Relaxed structures from a DFT study of Hf on Al's site next to a vacancy of O in Al2O3 (C2/m); on the Al site with 6 O at a mean 1.93 Å and the O site with 3 Al at a mean 1.79 Å

They can include metastable forms, forms that only their symmetry keeps from distorting, and reference structures, such as a clean host or a free molecule. Many lattices were held, and may come from another functional. Learned potentials proposed many of the starting structures, and made any amorphous part.

A supercell with the defect (75 Al, 1 Hf and 113 O atoms, net moment 1 μB), relaxed in HSE06:
189
Lattice="1.3533 11.64 -5.4554 -10.4556 5.82 -5.4297 3.1978 7.275 10.8979" pbc="T T T"
Al -8.427 14.542 -9.269
Al -8.419 17.449 -9.267
O -8.072 11.623 -7.556
O -8.02 14.542 -7.563
O -8.017 17.447 -7.56
Al -5.22 13.09 -7.054
Al -5.218 16.004 -7.056
O -4.288 11.633 -6.765
O -4.288 14.545 -6.775
Al -2.454 14.541 -6.453
Al -8.352 10.182 -6.396
Al -8.34 13.093 -6.418
Al -8.333 15.998 -6.426
O -6.516 10.182 -5.803
O -0.608 11.608 -5.819
O -6.507 13.09 -5.806
O -6.499 16.005 -5.802
O -6.506 18.919 -5.803
O -8.5 8.719 -5.068
O -2.597 10.169 -5.081
O -8.497 11.648 -5.066
O -2.592 13.071 -5.079
O -8.485 14.558 -5.066
O -2.616 16.005 -5.119
Al -0.754 10.154 -4.455
Al -0.754 13.01 -4.454
Al -6.661 5.817 -4.443
Al -6.674 8.729 -4.437
Al -6.67 11.643 -4.435
Al -6.654 14.552 -4.442
Al -6.657 17.462 -4.443
Al -6.664 20.372 -4.446
O -4.827 8.731 -4.129
O 1.091 10.173 -4.127
O -4.823 11.64 -4.119
O 1.084 13.059 -4.124
O -4.813 14.549 -4.12
O -4.815 17.466 -4.117
Al -3.894 7.277 -3.84
Al -3.891 10.184 -3.834
Al -3.883 13.091 -3.828
Al -3.878 16.007 -3.844
O -6.969 4.361 -3.309
O -6.966 7.27 -3.31
O -1.067 8.711 -3.317
O -6.969 10.186 -3.305
O -1.074 11.59 -3.311
O -6.963 13.102 -3.306
O -1.112 14.421 -3.255
O -6.964 16.008 -3.308
O -6.972 18.919 -3.309
O -6.977 21.824 -3.307
O -3.477 4.363 -2.131
O -3.507 7.287 -2.133
O -3.492 10.189 -2.126
O -3.493 13.094 -2.118
O -3.475 16.006 -2.129
O -3.491 18.919 -2.118
Al -0.648 5.85 -1.641
Al -6.574 7.28 -1.602
Al -0.664 8.735 -1.61
Al -6.573 10.19 -1.6
Al -0.661 11.625 -1.607
Al -6.57 13.099 -1.599
Al -0.666 14.51 -1.562
Al -6.57 16.007 -1.603
Al -0.667 17.505 -1.563
Al -6.567 18.915 -1.604
Al -6.57 21.819 -1.601
O 0.25 16.008 -1.417
O -5.642 5.824 -1.318
O 0.282 7.29 -1.327
O -5.643 8.736 -1.309
O 0.28 10.179 -1.32
O -5.64 11.644 -1.307
O 0.282 13.07 -1.299
O -5.635 14.554 -1.31
O -5.634 17.46 -1.31
O -5.634 20.369 -1.31
O 0.197 4.361 -1.215
Al -3.808 5.827 -0.998
Al -3.802 8.739 -0.992
Al -3.798 11.642 -0.985
Al 2.124 13.088 -1.005
Al -3.797 14.551 -0.989
Al -3.796 17.461 -0.99
Al -3.792 20.373 -0.985
O -1.964 2.808 -0.429
O -1.964 5.92 -0.431
O -1.96 8.759 -0.365
O -7.864 10.189 -0.352
O -1.957 11.648 -0.363
O -7.861 13.098 -0.348
O -1.963 14.551 -0.345
O -1.964 17.463 -0.345
O -3.945 7.299 0.376
O -3.949 10.2 0.374
O 1.968 11.642 0.367
O -3.948 13.099 0.38
O 1.952 14.559 0.356
O -3.949 16.006 0.375
O -3.947 18.913 0.381
O -3.942 21.82 0.376
Hf -1.813 4.366 1.04
Al -2.107 7.36 1
Al -2.107 10.216 0.998
Al -8.021 11.637 1.011
Al -2.117 13.105 1.009
Al -2.121 16.009 1.012
Al -2.119 18.915 1.009
O -0.269 7.311 1.33
O -6.175 8.734 1.339
O -0.262 10.198 1.325
O -6.179 11.641 1.34
O -0.271 13.104 1.329
O -6.175 14.546 1.335
O -0.269 16.006 1.297
O -6.177 17.457 1.34
O -0.276 18.907 1.324
O -6.169 20.366 1.335
Al 0.614 2.969 1.6
Al 0.615 5.761 1.599
Al -5.234 7.282 1.627
Al 0.683 8.742 1.615
Al -5.238 10.188 1.625
Al 0.673 11.651 1.61
Al -5.24 13.093 1.627
Al 0.671 14.555 1.612
Al -5.242 16.002 1.624
Al 0.668 17.458 1.611
Al -5.239 18.91 1.626
O -2.427 8.781 2.142
O -2.421 11.657 2.139
O -2.429 14.559 2.144
O -2.431 17.458 2.145
O -2.426 20.366 2.137
O -2.466 5.95 2.199
O 1.066 2.899 3.319
O 1.065 5.834 3.319
O 1.082 8.745 3.323
O -4.836 10.186 3.332
O 1.073 11.649 3.318
O -4.832 13.093 3.332
O 1.068 14.555 3.318
O -4.878 16.015 3.339
O 1.064 17.452 3.317
O 1.046 20.354 3.311
Al -2.018 8.752 3.846
Al -2.018 11.649 3.845
Al -2.02 14.551 3.849
Al -2.027 17.456 3.852
O -1.077 10.199 4.134
O -6.986 11.63 4.144
O -1.08 13.1 4.131
O -6.98 14.524 4.138
O -1.084 16.004 4.127
O -1.074 7.306 4.154
Al 0.77 4.366 4.432
Al 0.767 7.284 4.447
Al 0.763 10.193 4.453
Al -5.142 11.639 4.468
Al 0.76 13.098 4.452
Al -5.146 14.545 4.477
Al 0.755 16.003 4.458
Al 0.749 18.905 4.453
O -3.311 8.73 5.093
O 2.597 10.189 5.075
O -3.308 11.637 5.091
O 2.596 13.095 5.072
O -3.313 14.548 5.089
O 2.595 15.996 5.08
O 0.597 5.815 5.811
O 0.609 8.734 5.821
O 0.609 11.64 5.816
O -5.291 13.084 5.83
O 0.605 14.545 5.817
Al 2.44 8.723 6.435
Al 2.443 11.636 6.425
Al 2.445 14.544 6.433
Al -3.465 10.183 6.455
O -1.623 10.181 6.775
O -1.621 13.09 6.772
Al -0.692 8.723 7.059
Al -0.685 11.636 7.061
O 2.124 7.271 7.579
O 2.146 10.184 7.566
O 2.147 13.087 7.564
Al 2.529 7.257 9.286
Al 2.549 10.147 9.258
